Simulation summary

According to LDA+U, monoclinic Pb$_{3}$SnTi$_{2}$O$_{9}$ (lead tin titanium oxide) (Cm) has a directionally averaged hole effective mass (harmonic mean) of 0.577 mₑ. According to GGA-PBEsol, Cu4ICl3 (P-43m) (-3% biaxial strain in the (111) plane, other dimensions held) has a directionally averaged hole effective mass (harmonic mean) of 1.068 mₑ, an energy difference ΔE with respect to the unstrained lattice of 12.81 meV per atom and an avg. in-plane stress (+ = tension) of -2.073 GPa. According to GGA-PBE, tetragonal ordered Hf$_{0.75}$Zr$_{0.25}$O$_{2}$ (P-42m) (+0.5% equibiaxial strain in (001)) (remark: doubtful) has a directionally averaged hole effective mass (harmonic mean) of 1.436 mₑ. According to revTPSS, tetragonal SrSnN$_{2}$ (strontium tin nitride) (P4/nmm) (20 GPa) has a directionally averaged hole effective mass (harmonic mean) of 0.780 mₑ. According to GGA-PBEsol, a 2D sheet of ordered W$_{0.5}$Mo$_{0.5}$S$_{1.5}$Se$_{0.5}$ (uniaxial strain ε$_{yy}$ = +1.6%, y in-plane and ⊥ shortest lattice vector) has a directionally averaged hole effective mass (harmonic mean) of 0.498 mₑ, an energy difference ΔE with respect to the unstrained lattice of 2.881 meV per atom and an in-plane uniaxial stress (+ tensile, − compressive) of 2.046 N/m. At the LDA level, monoclinic ordered Sn$_{0.25}$Ge$_{0.75}$O (Pm) shows a directionally averaged hole effective mass (harmonic mean) of 0.579 mₑ. According to r²SCAN, wurtzite boron nitride (-1.5% [0001] uniaxial strain) has a directionally averaged hole effective mass (harmonic mean) of 0.679 mₑ, an energy difference ΔE with respect to the unstrained lattice of 4.543 meV per atom and a uniaxial stress (tension positive) of -16.73 GPa. At the optB88-vdW level, 1T-HfSe2 (P-3m1) shows a directionally averaged hole effective mass (harmonic mean) of 0.296 mₑ. At the GGA-PBE level, rhombohedral ordered AlP$_{0.875}$As$_{0.125}$ (R3) shows a directionally averaged hole effective mass (harmonic mean) of 0.295 mₑ. At the GFN1-xTB (tight binding) level, moissanite-6H (silicon carbide) (biaxially strained by +2% in the (0001) plane, cell otherwise fixed) shows a directionally averaged hole effective mass (harmonic mean) of 0.878 mₑ, an energy difference ΔE with respect to the unstrained lattice of 14.12 meV per atom and an avg. in-plane stress (+ = tension) of 9.596 GPa. Measurements on SiC (6H, P63mc) find a hole mass of 1 m_e (p-type, Hall measurements). According to revTPSS, CdZn3SSe3 (R3m) (+1% uniaxial strain along [1-100]) has a directionally averaged hole effective mass (harmonic mean) of 0.289 mₑ. According to GGA-PBEsol, orthorhombic K$_{4}$Ag$_{2}$AsBi (Amm2) has a directionally averaged hole effective mass (harmonic mean) of 1.500 mₑ, a Hill-averaged shear modulus G$_{H}$ of 9.59 GPa, a modulus of elasticity (Hill average) of 24.74 GPa, a Poisson's ratio from the Hill-averaged bulk and shear moduli of 0.290 and a longitudinal wave speed c$_{L}$ in a polycrystal of 2.755 km s⁻¹. At the r²SCAN level, orthorhombic yttrium niobate (Cmmm) shows a directionally averaged hole effective mass (harmonic mean) of 2.252 mₑ. According to GGA-PBEsol, orthorhombic Pb$_{2}$YTaF$_{12}$ (lead yttrium tantalum fluoride) (C222) (remark: doubtful) has a directionally averaged hole effective mass (harmonic mean) of 1.062 mₑ. At the GGA-PBEsol level, rhombohedral InGaO$_{3}$ (indium gallium oxide) (R32) (biaxially strained by +2% in the (0001) plane, cell otherwise fixed) (remark: doubtful) shows a directionally averaged hole effective mass (harmonic mean) of 2.121 mₑ. According to GGA-PBEsol, Tl3AsO3 (R3m) (remark: doubtful) has a directionally averaged hole effective mass (harmonic mean) of 1.043 mₑ. According to GGA-PBE, 2H-AgGaO2 (P63/mmc) (-3.6% biaxial strain in the (0001) plane) has a directionally averaged hole effective mass (harmonic mean) of 1.235 mₑ, an energy difference ΔE with respect to the unstrained lattice of 31.36 meV per atom and an avg. in-plane stress (+ = tension) of -11.73 GPa. At the GGA-PBEsol level, monoclinic ordered Sc$_{0.75}$In$_{0.25}$N (C2/m) (-0.5% equibiaxial strain in (001)) shows a directionally averaged hole effective mass (harmonic mean) of 0.412 mₑ, an energy difference ΔE with respect to the unstrained lattice of 0.906 meV per atom and an avg. in-plane stress (+ = tension) of -2.291 GPa. At the optB88-vdW level, hexagonal Ga$_{2}$AlP$_{3}$ (gallium aluminum phosphide) (P6$_{3}$mc) shows a directionally averaged hole effective mass (harmonic mean) of 0.267 mₑ. According to LDA, monoclinic In$_{3}$Ga$_{2}$AlN$_{6}$ (indium gallium aluminum nitride) (Cm) (+0.5% [001] uniaxial strain) has a directionally averaged hole effective mass (harmonic mean) of 0.265 mₑ. According to GGA-PBEsol, rhombohedral Na$_{2}$Hf$_{3}$Cl$_{8}$ (sodium hafnium chloride) (R3m) (in the unit cell of Na$_{2}$Ti$_{3}$Cl$_{8}$) (remark: doubtful: the gap is so narrow that the bands may be inverted) has a directionally averaged hole effective mass (harmonic mean) of 1.495 mₑ. According to TPSS, rhombohedral ordered AlP$_{0.6}$As$_{0.4}$ (R3m) has a directionally averaged hole effective mass (harmonic mean) of 0.366 mₑ. According to GGA-PBEsol, defect chalcopyrite mercury thiogallate has a directionally averaged hole effective mass (harmonic mean) of 0.377 mₑ. At the GGA-PBEsol level, tetragonal zirconium orthosilicate (P4/nbm) (sheared by +3% between the [100] and [001] axes) (remark: doubtful) shows a directionally averaged hole effective mass (harmonic mean) of 1.900 mₑ. According to rSCAN, tetragonal strontium aluminum niobate (P4/mmm) (biaxially strained by -3% in the (100) plane, cell otherwise fixed) (remark: doubtful) has a directionally averaged hole effective mass (harmonic mean) of 1.240 mₑ. According to GGA-PBEsol, monoclinic cuprous chromite (C2/m) (biaxially strained by +1% in the (001) plane, cell otherwise fixed) (remark: doubtful) has a directionally averaged hole effective mass (harmonic mean) of 2.689 mₑ. At the GGA-PBE level, monoclinic zinc metavanadate (C2) (+1.6% equibiaxial strain in (001)) (remark: doubtful: this method may have relaxed the cell to another structure than the given one) shows a directionally averaged hole effective mass (harmonic mean) of 2.260 mₑ, an energy difference ΔE with respect to the unstrained lattice of 1.963 meV per atom and an avg. in-plane stress (+ = tension) of 1.427 GPa. According to PW91, trigonal SnSi$_{5}$C$_{6}$ (P3m1) (-3.6% equibiaxial strain in (10-10)) has a directionally averaged hole effective mass (harmonic mean) of 0.627 mₑ. At the GGA-PBE level, monoclinic titanium orthosilicate (P2) (biaxially strained by +3% in the (010) plane, cell otherwise fixed) (remark: doubtful) shows a directionally averaged hole effective mass (harmonic mean) of 2.442 mₑ and an energy difference ΔE with respect to the unstrained lattice of 12.03 meV per atom. According to SCAN, trigonal ordered Mg$_{0.5}$Zn$_{0.5}$GeO$_{2}$ (P3m1) has a directionally averaged hole effective mass (harmonic mean) of 2.631 mₑ. At the SCAN level, monoclinic LaScF$_{6}$ (lanthanum scandium fluoride) (P2/m) (remark: doubtful) shows a directionally averaged hole effective mass (harmonic mean) of 5.334 mₑ. At the LDA level, Rb3ZnCl5 (I4/mcm) (remark: doubtful) shows a directionally averaged hole effective mass (harmonic mean) of 2.574 mₑ.